PBE0-D3(BJ)//ωB97X-D3(BJ) gives the gas-phase dissociative ionization e⁻ + ReMe4 → ReMe3 + CH3⁺ + 2 e⁻ (remark: not checked against measurements) a thermodynamic threshold energy at 0 K of 12.73 eV.
CCSD(T)//ωB97X-D3(BJ) predicts that the gas-phase ion-pair dissociation e⁻ + IrO<sub>2</sub>I<sub>2</sub> → IrOI<sub>2</sub>⁺ + O⁻ + e⁻ (remark: not checked against measurements; some of this molecule's thresholds have a large triples correction; a ground state's spin is unsure) has a thermodynamic threshold energy at 0 K of 10.72 eV.
a collision-limit estimate on CCSD(T)//PBE0-D3(BJ) gives the gas-phase reaction In(OtBu) → In + OtBu (remark: not checked against measurements; spin-orbit coupling is treated only roughly) an upper-limit estimate of log10(k<sub>∞</sub> / s⁻¹) at T = 200 °C of -22.4, an upper-limit estimate of log10(k<sub>∞</sub> / s⁻¹) at T = 300 °C of -15.6 and an upper-limit estimate of log10(k<sub>∞</sub> / s⁻¹) at T = 400 °C of -10.9.
optB88-vdW//rev-vdW-DF2 predicts that the reaction Ni(tmeda)Cl2* + AlH(CH3)2* → Ni(tmeda)Cl* + AlH(CH3)2Cl* on Al/Ni-terminated NiAl(110) (tmeda: tetramethylethylenediamine) (remark: the same calculation in rev-vdW-DF2 missed its lab check; only an estimate, as no saddle converged; further bonds break past the saddle) has an activation barrier from reactants adsorbed at infinite separation of 0.34 eV.
ωB97M-V//ωB97X-D3(BJ) predicts that the gas-phase ion-pair formation e⁻ + OsS2 → OsS⁺ + S⁻ + e⁻ (remark: not checked against measurements; a ground state's spin is unsure) has a thermodynamic threshold energy at 0 K of 11.00 eV.
LAK on r2SCAN geometries predicts that an O atom (bonded to 1 Ga and 2 Zn at 1.80 to 1.97 Å) in amorphous phase of InGaZnO<sub>4</sub> (270 K/ps quench) (no defects, quench #8) (remark: such values missed their lab check; a learned potential made the glass) has a ¹⁷O quadrupole coupling constant (C_Q) of 4.22 MHz.
r2SCAN+rVV10 gives a shorted capacitor of wurtzite GaN (0001) between Si-ended NiSi2(111) electrodes (8 cation planes thick, fluorite-type NiSi2 strained to fit the film, abrupt single-domain model, planes counted from the interface that the polarization points away from) (remark: not checked against measurements) a Fermi-level density of states of cation layer 7 of 0.0068 per eV per cation and a Fermi-level density of states of cation layer 8 of 0.043 per eV per cation.
r2SCAN+rVV10 predicts that the reaction SiH3(NiPr2) → SiH2(NiPr2)* + H* (SiH3(NiPr2) = (diisopropylamino)silane) at a full inhibitor layer of aniline (bound by aniline → C6H6N* + ½ H2; 2.0 per nm²) on clean W(110) (1.48 nm² surface unit cell) (remark: not checked against measurements) has a saddle-point energy relative to the isolated reactants of -3.68 eV, a transition-state energy relative to the adsorbed state of 0.02 eV and an adsorbed-product state energy with respect to the isolated reactants of -4.05 eV.
r2SCAN+rVV10 predicts that HfO<sub>2</sub> in the tetragonal P42/nmc structure with Ca replacing 3.12% of the cations, charge-balanced by vacancies on 1.56% of the O sites (epitaxially strained to the (001) plane of the polar phase at 0% biaxial strain, in its own lowest-energy orientation, single Hf<sub>31</sub>CaO<sub>63</sub> SQS) (remark: not checked against measurements) has a mean high-frequency relative permittivity of 4.68.
r2SCAN on HSE06 geometries gives N on O's site in ZrSiO4 (space group I41/amd) (charge 0, spin 1/2, about Cs symmetry, nucleus: N with 1 Si at 1.71 Å and 2 Zr at 2.19 to 2.28 Å, part of the defect and with the most spin) (remark: in a test radical the isotropic part was over 25% off the all-electron value) a ¹⁴N isotropic hyperfine coupling constant of 46.2 MHz and a nitrogen-14 anisotropic hyperfine parameter (A∥ − a)/2 of 38.2 MHz.
optB88-vdW//rev-vdW-DF2 gives the reaction CCOH* → CCO* + H* on Cu(111) (remark: the same calculation in rev-vdW-DF2 missed its lab check) an activation barrier relative to the adsorbed reactant of 0.59 eV.
ωB97X-D3(BJ) gives the gas-phase reaction MoCl5 + cyclo[OSiH2OSiH2OSiH2] → Mo(OSiH2OSiH2OSiH2Cl)Cl4 (second reactant: a molecular model of a siloxane ring of three Si; surface modeled: silica) (remark: the new group bends back onto the metal, which a surface may not allow; the bond is only partly broken in the product) a S(products) − S(reactants) at 298 K and 1 bar of -172.7 J/(mol K) and a ΔZPE of reaction of 3.2 kJ mol⁻¹.
r2SCAN+rVV10 gives Sc-doped polar orthorhombic (Pca2_1) Hf<sub>0.5</sub>Zr<sub>0.5</sub>O<sub>2</sub> with Sc on 6.25% of cation sites, compensating vacancies on 1.56% and uncompensated vacancies on 1.56% of the O sites (0 GPa, Hf<sub>15</sub>Zr<sub>15</sub>Sc<sub>2</sub>O<sub>62</sub> quasirandom supercell, single configuration) (remark: not checked against measurements) a B<sub>H</sub> of 212 GPa and a Hill-averaged shear modulus of 106 GPa.
r2SCAN + Boltzmann transport with a constant mean free path gives Pt<sub>3</sub>Ge<sub>2</sub> (space group Cmcm) (structure optimized with r2SCAN, axes chosen so that b > c > a) (remark: this method missed its lab check; a component's sign depends on the scattering that is assumed) an ordinary Hall effect (OHE) coefficient in a weak a-axis magnetic field at 295 K (negative for electrons) of 0.403 ×10⁻¹⁰ m³/C, a weak-field ordinary Hall coefficient at 295 K with the magnetic field along the b axis of -0.359 ×10⁻¹⁰ m³/C, a normal Hall coefficient at 295 K in a weak magnetic field parallel to c (negative for n-type conduction) of -1.27 ×10⁻¹⁰ m³/C and an orientationally averaged weak-field ordinary Hall coefficient at 295 K of -0.409 ×10⁻¹⁰ m³/C.
ωB97X-D3(BJ) predicts that the gas-phase ligand-exchange reaction SiH<sub>2</sub>Cl<sub>2</sub> + Al(C<sub>2</sub>H<sub>5</sub>)<sub>3</sub> → SiHCl<sub>2</sub>CH<sub>2</sub>CH<sub>3</sub> + AlH(C<sub>2</sub>H<sub>5</sub>)<sub>2</sub> has an entropy of activation at 298 K and 1 bar (singlet pathway, from separated reactants) of -202.3 J/(mol K) and a zero-point energy of the singlet transition state relative to the separated reactants of 12.3 kJ mol⁻¹.
PBE0-D3(BJ)//ωB97X-D3(BJ) gives the gas-phase ion-pair dissociation e⁻ + SF<sub>2</sub>Br → SF<sub>2</sub>⁺ + Br⁻ + e⁻ (remark: not checked against measurements) a thermodynamic threshold energy at 0 K of 7.44 eV.
r2SCAN predicts that an In atom (bonded to 5 O and 1 H; to 5 O without the defect; 1.94 Å from the defect) at interstitial H (charge -1; as H on metal; nearest metals In at 1.8 Å, In at 2.0 Å, In at 2.9 Å, Zn at 3.0 Å and Zn at 3.0 Å) in amorphous InGaZnO_x (In/Ga/Zn molar ratio 1/1/2) (remark: not checked against measurements; a learned potential made the glass; usually not the lowest form at this charge; includes a lasting rearrangement of the glass; without the cell's charged background, about 0.2 eV higher per unit of positive charge; with the core hole its sign may differ) has an initial-state In 1s core-level shift (CLS) from the mean In binding energy in the defect-free film of -0.13 eV and a defect-induced initial-state shift in the In 1s binding energy of the same atom of -0.20 eV.
transition-state theory on rev-vdW-DF2//r2SCAN+rVV10 predicts that the reaction Hf(NMe2)4 → Hf(NMe2)3* + NMe2* (Hf(NMe2)4 = tetrakis(dimethylamido)hafnium) at a full inhibitor layer of methoxytrimethylsilane (bound by SiMe3(OMe) → SiC4H11O* + ½ H2; 2.5 per nm²) on clean Ru(0001) (supercell area 1.57 nm², p<sub>gas</sub> = 10 Pa) (remark: not checked against measurements; from a constrained structure, not a true saddle; the inhibitors move aside, over an unknown barrier; with estimated vibrations) has a common logarithm of the forward reaction rate coefficient (per second, from the adsorbed state) at 250 °C of -4.3.
HSE06 at r2SCAN's lattice predicts that a C<sub>Si</sub>-S<sub>Si</sub> pair in diamond cubic Si (0 charge state, C_3v configuration) has a C–Si separation averaged over 3 neighbours of the defect's carbon atom (64-site supercell, single-k-point sampling) of 1.867 Å and a S–Si separation averaged over 3 neighbours of the defect's sulfur atom (64-site supercell, single-k-point sampling) of 2.305 Å.
LAK on r2SCAN geometries predicts that an In atom (bonded to 4 O; to 5 O without the defect; 3.93 Å from the defect) at interstitial H (charge -1; as H on metal; nearest metals Zn at 1.7 Å, In at 2.0 Å, Zn at 2.4 Å, Ga at 3.2 Å and In at 3.2 Å) in amorphous InGaZnO_x (In/Ga/Zn molar ratio 4/2/3) (remark: such values missed their lab check, which had only other elements; a learned potential made the glass; usually not the lowest form at this charge) has a ¹¹⁵In quadrupolar coupling constant C_Q of 205 MHz.
r2SCAN molecular dynamics predicts that the recoil ejection of Si(OH) from the surface of β-Si<sub>3</sub>N<sub>4</sub>(0001) with OH and NH coverages of 6.0 and 6.0 nm⁻² (whole Si(OH) group kicked along the outward surface normal, 3 Si–N bonds to the surface, group's Si atom 1.31 Å below the topmost atom, 1.50 nm² cell, 0 K) (remark: not checked against measurements; the threshold for a recoil of one of its atoms alone could be quite different) has a threshold energy for recoil ejection of 21.3 eV and an E<sub>th</sub>(recoil)/E<sub>removal</sub>(frozen atoms) of 1.62.
LDA predicts that wurtzite-structure Al<sub>0.67</sub>Sc<sub>0.33</sub>N containing 2.08 at.% magnesium and 2.08 at.% titanium relative to total cations (0 GPa, Al<sub>30</sub>Sc<sub>16</sub>TiMgN<sub>48</sub> quasirandom supercell, single configuration) (remark: the same calculation in r2SCAN+rVV10 missed its lab check) has an ordinary component of the high-frequency dielectric tensor, E ⊥ c of 5.45 and an ε<sub>∞</sub>,∥ of 5.80.
r2SCAN predicts that the antipolar o-phase of ZrO<sub>2</sub> with space group P 2_1/b 2_1/c 2_1/a (Pbca) (ε<sub>xx</sub> = ε<sub>yy</sub> = +1% referred to the polar phase's (001) plane, this phase's own lowest-energy orientation) (remark: not checked against measurements) has an energy difference from the polar Pca2_1 film, E − E<sub>film</sub>(Pca2_1) of -10.9 meV per formula unit.
ωB97M-V//ωB97X-D3(BJ) gives gas-phase bond cleavage in TaHCl<sub>2</sub>⁻ yielding TaHCl + Cl⁻ (remark: not checked against measurements; a ground state's spin is unsure) a dissociation energy at 0 K of 2.81 eV.
transition-state theory on PBE0-D3(BJ) predicts that the gas-phase reaction AsH2(OSiMe3) → AsH + SiMe3(OH) (remark: not checked against measurements; the products need a change of spin) has a log10 of the high-pressure-limit rate constant in s⁻¹ at 200 °C of -10.2, a log10 of the high-pressure-limit rate constant in s⁻¹ at 300 °C of -6.0 and a log10 of the high-pressure-limit rate constant in s⁻¹ at 400 °C of -3.1.
DD-r2SCAN predicts that the point defect Hf<sub>i</sub> in m-HfO<sub>2</sub> (M<sub>tot</sub> = 1 μ_B at q = +3, M<sub>tot</sub> = 0 μ_B at q = +2) has a generalised configuration coordinate offset ΔQ between the +3 and +2 charge states of 3.23 amu^½ Å and a maximum atomic displacement between charge states +3 and +2 of 0.16 Å.
PBEsol on r2SCAN geometries predicts that one impact of a neutral 6.8 eV Xe atom on clean Pt(111) (snapshot at maximum force on the projectile, 45° off normal, 0 K slab, initial line of flight 1.63 and 1.95 Å from two outermost-layer Pt atoms) (remark: not checked against measurements; one trajectory, not a mean) has a potential energy referenced to the undisturbed surface and a distant projectile of 2.06 eV.
LDA gives germanium-alloyed rutile TiO<sub>2</sub> containing 2 Ge in place of Ti per 8 formula units (one quasi-random cell, stress-free, space group Imm2, the ideal rutile cell's axes a ≤ b, single domain at 0 K and fixed strain) (remark: the same calculation in r2SCAN+rVV10 missed its lab check; a very soft mode makes the permittivity uncertain along one axis; functionals disagree on whether it's polar; undoped rutile TiO2 comes out much too soft) a mean static dielectric constant ε<sub>0</sub> of 256, an ε<sub>a</sub>(0) of 350, a static dielectric constant along b of 350 and a total (ionic + electronic) dielectric constant in the c direction of 68.1.
LAK + Boltzmann transport with a constant mean free path predicts that PtAg<sub>3</sub> (space group Pm-3m) (at the r2SCAN equilibrium geometry) (remark: the same calculation in r2SCAN missed its lab check) has an ordinary Hall coefficient R<sub>0</sub> in the weak-field limit at 295 K (negative for electron-like carriers) of -0.595 ×10⁻¹⁰ m³/C.
r2SCAN-D4/SMD//B3LYP-D4 predicts that H<sub>2</sub>SO<sub>4</sub>-mediated Si–N bond cleavage in the Si(NH<sub>2</sub>)<sub>3</sub>-N(SiH<sub>3</sub>)<sub>2</sub> cluster model of SiN_x in water (reactants plus 3 explicit H2O, preformed etchant complex conc. 1 M, associative mechanism) (remark: this method missed its lab check) has a Gibbs free energy of association of the separated reactants into the reactant complex at 25 °C of -33.9 kJ mol⁻¹, a free energy of the Si–O bond-forming transition state TS1 relative to the isolated reactants at 25 °C of -15.3 kJ mol⁻¹, a Gibbs free energy of the first intermediate (adduct) relative to the separated reactants at 25 °C of -46.3 kJ mol⁻¹, a G(INT2, adduct) − G(separated reactants) at 25 °C of -94.2 kJ mol⁻¹, a free energy of the H-transfer transition state TS3 relative to the isolated reactants at 25 °C of -98.0 kJ mol⁻¹ and a relative Gibbs energy of intermediate 3 (adduct, 25 °C, separated reactants = 0) of -94.4 kJ mol⁻¹.
optB88-vdW//r2SCAN+rVV10 predicts that the reaction NMe3 → C3H8N* + H* (by C-H scission, with the H going to the surface's N; NMe3 = trimethylamine) on bare TiN(100) slab (1.16 nm² surface unit cell) (remark: r2SCAN+rVV10 missed its lab check on barriers) has a transition-state energy relative to the adsorbed state of 1.55 eV and a saddle-point energy relative to the isolated reactants of 0.45 eV.
r2SCAN+rVV10 gives the reaction O-[C4H12NSi]* + MoOF4 → O-MoOF3* + [C4H12NSi]F at a full inhibitor layer of bis(dimethylamino)dimethylsilane (bound by SiMe2(NMe2)2 + H* → SiC4H12N* + C2H7N; 2.1 per nm²), less one molecule per cell, on amorphous SiO<sub>2</sub> surface with an OH density of 4.1 nm⁻² (1.45 nm² surface unit cell) (remark: not checked against measurements; one patch of a glass that a learned potential made; the reference layer relaxed to a lower form; the slab has a lower form) an adsorbed-product state energy with respect to the isolated reactants of -0.95 eV and an E(separated products) − E(separated reactants) of -0.03 eV.